P42/mnm TiO2(101) on Fm-3m Rh(111)
functional: r²SCAN+rVV10
remark: this method missed its lab check
out-of-plane static permittivity of the film's bulk crystal: 476
bulk ε∞ of the film material along the surface normal: 7.46

ruthenium (10-11) with a lanthanum lutetium oxide (111) overlayer
functional: r²SCAN+rVV10
remark: this method missed its lab check
out-of-plane static permittivity of the film's bulk crystal: 28.1
bulk ε∞ of the film material along the surface normal: 4.44

ruthenium (10-10) with a lanthanum oxychloride (001) overlayer
functional: r²SCAN+rVV10
remark: this method missed its lab check
out-of-plane static permittivity of the film's bulk crystal: 10.5
bulk ε∞ of the film material along the surface normal: 3.95

nickel disilicide (110) with a cubic boron nitride (110) overlayer
functional: r²SCAN+rVV10
remark: this method missed its lab check
out-of-plane static permittivity of the film's bulk crystal: 6.94
bulk ε∞ of the film material along the surface normal: 4.47

aluminum (110) with a lanthanum hafnate (110) overlayer
functional: r²SCAN+rVV10
remark: this method missed its lab check
out-of-plane static permittivity of the film's bulk crystal: 24.9
bulk ε∞ of the film material along the surface normal: 4.33

gold (100) with a zinc gallate (100) overlayer
functional: r²SCAN+rVV10
remark: this method missed its lab check
out-of-plane static permittivity of the film's bulk crystal: 10.5
bulk ε∞ of the film material along the surface normal: 3.87

cobalt disilicide (111) with a magnesium hydroxide (0001) overlayer
functional: r²SCAN+rVV10
remark: this method missed its lab check
out-of-plane static permittivity of the film's bulk crystal: 4.10
bulk ε∞ of the film material along the surface normal: 2.56

1L-MoS2 with a strontium fluoride (111) overlayer
functional: r²SCAN+rVV10
remark: this method missed its lab check
out-of-plane static permittivity of the film's bulk crystal: 6.49
bulk ε∞ of the film material along the surface normal: 2.18

1L-MoSe2 with an yttrium oxyfluoride (0001) overlayer
functional: r²SCAN+rVV10
remark: this method missed its lab check
out-of-plane static permittivity of the film's bulk crystal: 11.3
bulk ε∞ of the film material along the surface normal: 3.11

tungsten disilicide (001) with a triclinic HZO (001) overlayer
functional: r²SCAN+rVV10
remark: this method missed its lab check
out-of-plane static permittivity of the film's bulk crystal: 15.5
bulk ε∞ of the film material along the surface normal: 4.53

molybdenum (110) with a lanthanum oxyfluoride (101) overlayer
functional: r²SCAN+rVV10
remark: this method missed its lab check
out-of-plane static permittivity of the film's bulk crystal: 13.5
bulk ε∞ of the film material along the surface normal: 3.42

nickel (111) with an yttrium oxyfluoride (0001) overlayer
functional: r²SCAN+rVV10
remark: this method missed its lab check
out-of-plane static permittivity of the film's bulk crystal: 11.3
bulk ε∞ of the film material along the surface normal: 3.11